DFT results

Formula	Space group	Case	Method	Remark	Defect formation energy E_form of a closely spaced antisite pair [eV]
monoclinic C7Y4	P2_1/c	single C ↔ Y site swap, charge: 0	r2SCAN	ends as another defect, in which an exchanged atom lies far from the site that it was given	7.93
tetragonal AlB2Mg2Rh5	P4/mbm	single Al ↔ Mg site swap, charge: 0	r2SCAN	-	1.23
Co2VAl	Fm-3m	Al and V on each other's sites, charge: 0	r2SCAN	-	1.02
Fe2O3	Ia-3	Fe and O on each other's sites, charge: 0	r²SCAN+U	ends as another defect, in which an exchanged atom lies far from the site that it was given	8.84
tetragonal Mn2Sb	P4/nmm	Mn and Sb on each other's sites, charge: 0	r2SCAN	-	2.44
tetragonal Al5Mn3	I4/mmm	single Al ↔ Mn site swap, charge: 0	r2SCAN	-	0.20
tetragonal LaPdSb2	P4/nmm	single Pd ↔ Sb site swap, charge: 0	r²SCAN+rVV10	-	1.95
triclinic C20H20F6O4PS12	P-1	single F ↔ O site swap, charge: 0	r²SCAN+rVV10	-	2.86